First-principles data

At the HSE06 on r2SCAN geometries level, an O atom (bonded to 1 In, 1 Ga and 2 Zn; 2.61 Å from the defect) at an O vacancy holding one H (charge +1; as H on metal; the missing O was bonded to 1 In, 2 Ga and 1 Zn; nearest metals Ga at 1.8 Å, Zn at 1.9 Å, In at 2.6 Å, Ga at 2.9 Å and Ga at 3.3 Å) in non-crystalline In–Ga–Zn oxide with [In]:[Ga]:[Zn] = 1:3:6 (remark: such values missed their lab check; a learned potential made the glass; includes a lasting rearrangement of the glass) shows a quadrupole coupling C_Q of ¹⁷O of 5.32 MHz.
At the r2SCAN+rVV10 level, orthorhombic Pca2₁ ZrO2 with Ge on 12.5% of cation sites, the dopants ordered in consecutive neighbouring cation planes perpendicular to the polar phase's a axis (Zr28Ge4O64 cell at zero stress, coherent polarization reversal along the Pbcm pathway, O ions moving across the cation planes) shows a volume per cation site (at the transition state) of 32.30 Å³ and a computed band gap (at the transition state) of 3.56 eV.